Calculated properties

zirconium impurity at the CSL Σ3 (111)[1-10] symmetric tilt boundary in face-centred cubic aluminum, Al substitutional site, 2.3 Å off the boundary plane, 1 solute/0.83 nm² by DFT-r2SCAN (remark: this method missed its lab check; may depend on the cell's size) => E<sub>seg</sub> relative to a substitutional site in bulk Al (negative if bound) -0.08 eV